Computed values

compound  system  theory  remark  momentum-transfer cross section (at 100 eV) [Å²]  momentum-transfer cross section (at 300 eV) [Å²]  momentum-transfer cross section (at 1000 eV) [Å²]  momentum-transfer cross section (at 3000 eV) [Å²]
an isolated pair of neutral Rb and Cs atoms  lowest electronic state found, classical scattering by the repulsive part of the potential, by centre-of-mass energy  scalar-relativistic r²SCAN  not checked against measurements  6.22  3.63  1.90  0.996
free pair of neutral boron and carbon atoms  lowest electronic state found, classical scattering by the repulsive part of the potential, by centre-of-mass energy  scalar-relativistic MP2  not checked against measurements; less sure, as one determinant describes the pair poorly  1.05  0.449  0.156  0.0469
free pair of neutral carbon and palladium atoms  lowest electronic state found, classical scattering by the repulsive part of the potential, by centre-of-mass energy  scalar-relativistic MP2  not checked against measurements  2.33  1.44  0.707  0.310
free pair of neutral oxygen and tantalum atoms  lowest electronic state found, classical scattering by the repulsive part of the potential, by centre-of-mass energy  scalar-relativistic MP2  not checked against measurements  2.68  1.71  0.905  0.441
free pair of neutral chromium and tin atoms  lowest electronic state found, classical scattering by the repulsive part of the potential, by centre-of-mass energy  scalar-relativistic ωB97M-V  not checked against measurements  4.56  2.76  1.44  0.758
an isolated pair of neutral Ni and Rh atoms  lowest electronic state found, classical scattering by the repulsive part of the potential, by centre-of-mass energy  scalar-relativistic r²SCAN  not checked against measurements  3.83  2.45  1.39  0.760
an isolated pair of neutral Zr and Tl atoms  lowest electronic state found, classical scattering by the repulsive part of the potential, by centre-of-mass energy  scalar-relativistic ωB97M-V  not checked against measurements  5.63  3.57  2.05  1.13
free pair of neutral lithium and bismuth atoms  lowest electronic state found, classical scattering by the repulsive part of the potential, by centre-of-mass energy  scalar-relativistic MP2  not checked against measurements  2.49  1.34  0.584  0.244